First-principles data

B1 scandium monosulfide, +2.4% uniaxial strain along [001], other dimensions held by r²SCAN → N(E) within ~0.2 eV of EF 0.535 states/eV per atom, avg. Fermi velocity vF 7.152 10⁵ m/s, ħω_p (directional average) 6.571 eV, ħω_p,ab 6.654 eV, Drude plasma energy ħω_p along the c axis 6.400 eV, ρ0λ averaged over transport directions 8.759 10⁻¹⁶ Ω m²